Calculated properties

## Mg$_{2}$In$_{2}$Te$_{5}$ [P$\bar{3}$m1]
r2SCAN+rVV10 results
energy of formation: -0.68 eV per atom

## nickel metavanadate [C2/c]
r2SCAN+U results
energy of formation: -2.11 eV per atom

## cesium hexafluorohafnate [P$\bar{3}$m1]
r2SCAN0 results
energy of formation: -3.80 eV per atom

## Zr3GaC2 [P63/mmc]
r2SCAN results
energy of formation: -0.92 eV per atom

## Bi$_{6}$MgO$_{12}$ [R$\bar{3}$]
r2SCAN results
energy of formation: -1.22 eV per atom

## monoclinic KGW
r2SCAN+U results
energy of formation: -2.70 eV per atom

## FeBe$_{3}$ [Pm$\bar{3}$m]
r2SCAN results
energy of formation: -0.16 eV per atom

## RaNb$_{2}$O$_{3}$(PO$_{4}$)$_{2}$ [R$\bar{3}$c]
HSE06 results
energy of formation: -2.74 eV per atom

## Ti4Ga2CN [P-3m1]
r2SCAN results
energy of formation: -1.09 eV per atom

## chalcopyrite-type BeSiP$_{2}$
r2SCAN results
energy of formation: -0.45 eV per atom

## RbV$_{3}$O$_{8}$ [P2$_{1}$/m]
r2SCAN+rVV10 results
energy of formation: -2.57 eV per atom

## Ca3Ga3TaSi2O14 [P321]
HSE06 results
energy of formation: -2.77 eV per atom

## W2C [Pbcn]
r2SCAN results
energy of formation: -0.01 eV per atom
measured: W2C (hexagonal): formation enthalpy -0.0912 eV/atom (298 K)

## NaCd$_{2}$InS$_{4}$ [Pmn2$_{1}$]
HSE06 results
energy of formation: -0.88 eV per atom

## BaB2S4 [Cc]
r2SCAN+rVV10 results
energy of formation: -1.17 eV per atom

## RbCr$_{3}$S$_{5}$ [C2/m]
r2SCAN results
energy of formation: -1.18 eV per atom